Calculated properties

Formula; Symmetry; System; Theory; Remark; Density of states within about 0.2 eV of the Fermi level [states/eV per atom]
trigonal AuAg4In; #156; (11-20) surface plane, 4.4 Å slab; HSEsol; doubtful; 0.298
trigonal SrMgIrO6; #149; (11-20) surface plane, 5.2 Å slab; GGA-PBEsol; -; 0.433